Calculated properties

Formula; System; Method; Remark; Strain energy [meV per atom]; Axial stress under uniaxial loading (tensile positive) [GPa]
alpha′-Ag3In; uniaxial ε_[111] = +1%, ε_⊥ = 0; BEEF-vdW; doubtful: the k-mesh, or the interpolation on it, may be too coarse; 0.349; 0.717